Computed values

Crystal; System; Method; d(Cd–Cl) [Å]; Cd–OH bond length [Å]
CdCl3(OH)²⁻ (aq); tetrahedral, S = 0; B3LYP-D4/C-PCM with no outer waters; 2.535; 2.180